Compound & Space group & System & Functional & Fermi-level density of states [states/eV per atom] & Near-E$_F$ spin polarization [%] \\
\hline
corundum V$_2$O$_3$ & R$\bar{3}$c & pressure: 15 GPa & PBEsol & 0.296 & 2.28 \\